Simulation summary

Calculations on an O atom (bonded to 2 In, 1 Ga and 1 Zn; to 2 In and 1 Ga without the defect; 3.86 Å from the defect) at an O vacancy holding two H (charge +2; as one H on metal and a hydroxyl; the missing O was bonded to 3 Zn; nearest metals Zn at 1.8 Å, Zn at 2.2 Å, Zn at 2.5 Å, Zn at 3.2 Å and In at 3.7 Å) in amorphous InGaZnO4 (cooled at 270 K/ps) with DFT (r2SCAN) (remark: such values missed their lab check; a learned potential made the glass) yield a C_Q(¹⁷O) of -1.90 MHz and an electric field gradient asymmetry parameter of 0.26.